[r²SCAN molecular dynamics] bare Pt(111), one impact of a neutral 6.8 eV Xe atom, incident at 30° from the normal, on a line that passes 2.00 Å from Pt at the top and 1.15 Å from Pt at the top, slab at 0 K, depths below the host's highest atom, negative above it (remark: one trajectory, not a mean): depth of the projectile at t = 1.3 fs = -4.41 Å, depth of the projectile at t = 24 fs = -3.78 Å, depth of the projectile at t = 44.4 fs = -3.21 Å, depth of the projectile at t = 64.9 fs = -2.65 Å, depth of the projectile at t = 86.4 fs = -2.10 Å, depth of the projectile at t = 118.7 fs = -1.63 Å
[r²SCAN molecular dynamics] F-Si(100)(2×1) with one Si-F bond on each dimer atom, one impact of a neutral 50 eV Ar atom, incident along the normal, on a line that passes 1.31 Å from Si 2.5 Å below the top and 0.63 Å from Si 3.9 Å below the top, slab at 0 K, depths below the host's highest atom, negative above it (remark: one trajectory, not a mean): depth of the projectile at t = 521 fs = 2.72 Å
[r²SCAN molecular dynamics] clean (100) surface of tungsten, one impact of a neutral 25 eV He atom, incident along the normal, on a line that passes 0.77 Å from W at the top and 1.23 Å from W 1.5 Å below the top, slab at 0 K, depths below the host's highest atom, negative above it (remark: one trajectory, not a mean): depth of the projectile at t = 12.6 fs = -0.32 Å, depth of the projectile at t = 14.6 fs = -0.21 Å, depth of the projectile at t = 18.5 fs = -0.10 Å, depth of the projectile at t = 20.1 fs = -0.13 Å, depth of the projectile at t = 27.5 fs = -0.78 Å, depth of the projectile at t = 31.7 fs = -1.80 Å
[r²SCAN molecular dynamics] graphite(0001) surface, one impact of a neutral 48 eV Ar atom, incident along the normal, aimed at a point 0.1 Å from the highest C atom, on a line that passes 0.10 Å from C at the top and 1.36 Å from C at the top, slab at 0 K, depths below the host's highest atom, negative above it (remark: one trajectory, not a mean): depth of the projectile at t = 39.2 fs = -0.16 Å, depth of the projectile at t = 75 fs = -0.48 Å, depth of the projectile at t = 88.9 fs = -1.08 Å, depth of the projectile at t = 102.8 fs = -1.77 Å, depth of the projectile at t = 128.6 fs = -3.11 Å, depth of the projectile at t = 140.9 fs = -3.76 Å